We ran MACE-MPA-0 (machine-learned potential) on a neutral interstitial Li atom in double perovskite NaLa₂IrO₆ (40-atom cell, chemical potentials of the pure elements) and found that its defect formation energy is -1.51 eV.

When a neutral Ti interstitial in KNaTiF₆ (No. 149) (27-atom cell, chemical potentials of the pure elements) is calculated with r2SCAN, the defect formation energy is -0.36 eV.

We ran PBEsol on a neutral vacant Sc site (site 4 of 5) in Sc₁₂GaAl₃ (No. 123) (32-atom cell, chemical potentials of the pure elements) and found that its defect formation energy is 1.55 eV.

We ran r2SCAN+rVV10 on a neutral vacant Mo site (site 2 of 4) in Mo₄STe₇ (No. 1) (24-atom cell, chemical potentials of the pure elements) and found that its defect formation energy is 3.24 eV.

When a neutral vacant Ba site (site 1 of 2) in NaBa₃Ta₂O₉ (No. 164) (30-atom cell, chemical potentials of the pure elements) is calculated with HSE06 (remark: doubtful: it includes the strain energy of another functional's geometry), the defect formation energy is 8.26 eV.

We ran PET-MAD-S 1.6 (machine-learned potential) on a neutral vacant vanadium site (site 2 of 2) in V₂W (No. 194) (V-rich case, periodic cell with 36 atoms) and found that its defect formation energy is 2.18 eV.

We ran SevenNet-l3i5 (machine-learned potential) on a neutral interstitial Cu atom in MgCdZn₅O₇ (No. 160) (42-atom cell, chemical potentials of the pure elements) and found that its defect formation energy is 2.02 eV.

We ran PET-MAD-S 1.6 (machine-learned potential) on neutral In on the Sr site (13-fold site) in Sr₆AgIn (No. 12) (32-atom cell, chemical potentials of the pure elements) and found that its defect formation energy is 0.19 eV.

When a neutral vacant As site (site 2 of 2) in Y₈SiAs₄S₃ (No. 166) (32-atom cell, chemical potentials of the pure elements) is calculated with PBEsol, the defect formation energy is 3.62 eV.

When a neutral Ni-on-Co antisite in Fe2CoNi5 (Pbam) (32-atom cell, from the pure elements) is calculated with MACE-MPA-0 (machine-learned potential), the defect formation energy is -0.12 eV.

When neutral In on the Mg site in Mg₂InGa (No. 123) (32-atom cell, chemical potentials of the pure elements) is calculated with rVV10, the defect formation energy is 0.36 eV.

We ran SevenNet-l3i5 (machine-learned potential) on neutral Cu on the Mg site (site 2 of 3) in Mg₃PdCu (No. 63) (30-atom cell, chemical potentials of the pure elements) and found that its defect formation energy is 0.58 eV.

We ran LDA on a neutral Al interstitial in ZnAl₂Se₄ (No. 111) (56-atom cell, chemical potentials of the pure elements) (remark: doubtful: it includes the strain energy of another functional's geometry) and found that its defect formation energy is 2.50 eV.

When a neutral vacant Ba site in NaBa₃IrO₆ (No. 167) (44-atom cell, chemical potentials of the pure elements) is calculated with PBEsol (remark: doubtful: two programs disagree under PBEsol), the defect formation energy is 5.47 eV.

When a neutral interstitial H atom in Mg₂Ni₃In₃ (No. 193) (32-atom cell, chemical potentials of the pure elements) is calculated with PBEsol, the defect formation energy is -0.26 eV.

When a neutral vacant P site (site 1 of 3) in InAlB₂P₄ (No. 25) (32-atom cell, chemical potentials of the pure elements) is calculated with PBEsol, the defect formation energy is 2.32 eV.

When a neutral interstitial O atom in Hf₃SnSe₈ (No. 10) (24-atom cell, chemical potentials of the pure elements) is calculated with rVV10, the defect formation energy is -2.03 eV.

We ran r2SCAN+D3(BJ) on a neutral vacant H site (2-fold site) in KH₃Cu₂Se₂O₁₀ (No. 12) (36-atom cell, chemical potentials of the pure elements) (remark: doubtful) and found that its defect formation energy is 2.49 eV.

We ran r2SCAN on a neutral vacant Cu site (8-fold site) in LaCu₆Si₂ (No. 123) (36-atom cell, chemical potentials of the pure elements) and found that its defect formation energy is 0.77 eV.

When a neutral B vacancy in BaAlBO3F2 (P63/m) (48-atom cell, from the pure elements) is calculated with MACE-MPA-0 (machine-learned potential), the defect formation energy is 9.61 eV.

When a neutral interstitial Li atom in Nb₂W₂STe₇ (No. 156) (36-atom cell, chemical potentials of the pure elements) is calculated with HSE06 (remark: doubtful: it includes the strain energy of another functional's geometry), the defect formation energy is -1.50 eV.

We ran SG4 on neutral Zn on the Au site (12-fold site) in LaAu₉Zn₃ (No. 2) (26-atom cell, chemical potentials of the pure elements) (remark: doubtful: it includes the strain energy of another functional's geometry) and found that its defect formation energy is 0.01 eV.

We ran OFR2 on a neutral vacant Ag site in CaAg₄P₂ (No. 136) (28-atom cell, chemical potentials of the pure elements) (remark: doubtful: it includes the strain energy of another functional's geometry) and found that its defect formation energy is 0.46 eV.

We ran r2SCAN+D3(BJ) on a neutral vacant Sc site (site 2 of 2) in Y₂Sc₂GaN₅ (No. 160) (30-atom cell, chemical potentials of the pure elements) and found that its defect formation energy is 10.60 eV.

When a neutral interstitial H atom in TiNbCo₆ (No. 225) (32-atom cell, chemical potentials of the pure elements) is calculated with r2SCAN (remark: doubtful: the cells may be in different spin or electronic states, so their differences needn't come from the stated change), the defect formation energy is -0.31 eV.

When a neutral vacant S site (3-fold site) in InAlS₂ (No. 62) (32-atom cell, chemical potentials of the pure elements) is calculated with MACE-MPA-0 (machine-learned potential) (remark: doubtful: it includes the strain energy of another functional's geometry), the defect formation energy is 3.48 eV.

We ran HSE06 on a neutral interstitial B atom in IrIn₅ (No. 140) (Ir-rich case, periodic cell with 24 atoms) (remark: doubtful: it includes the strain energy of another functional's geometry) and found that its defect formation energy is 1.94 eV.

When a neutral In vacancy (site 2 of 2) in Li2In2SiS6 (Cc) (44-atom cell, from the pure elements) is calculated with HSE06, the defect formation energy is 4.47 eV.

We ran PBEsol on a neutral La vacancy (next to 4 Ba and 8 La) in BaLa4 (I4/mmm) (25-atom cell, La-rich) and found that its defect formation energy is 1.33 eV.

When a neutral Ga vacancy in LaScGa2 (Fm-3m) (32-atom cell, from the pure elements) is calculated with rev-vdW-DF2 (remark: doubtful: it includes the strain energy of another functional's geometry), the defect formation energy is 1.53 eV.

When a neutral Tl-on-Te antisite (site 2 of 2) in Tl2Cu2GeTe4 (Fmm2) (36-atom cell, from the pure elements) is calculated with HSE06 (remark: doubtful: it includes the strain energy of another functional's geometry), the defect formation energy is 1.63 eV.

We ran LDA on a neutral Pt interstitial in Ca₄Pt₃ (No. 166) (Pt-rich case, periodic cell with 28 atoms) (remark: doubtful: it includes the strain energy of another functional's geometry) and found that its defect formation energy is -1.05 eV.